Simulation summary

formula  space group  theory  elastic stiffness c44 [GPa]  polycrystalline Poisson's ratio ν (Hill average)  v<sub>L</sub> (polycrystal) [km s⁻¹]  speed of sound (shear waves, polycrystal) [km s⁻¹]  Debye temperature from elastic constants [K]
Al<sub>2</sub>GeO  I-42d  SevenNet-l3i5 (machine-learned potential)  48.49  0.404  8.006  3.215  449.8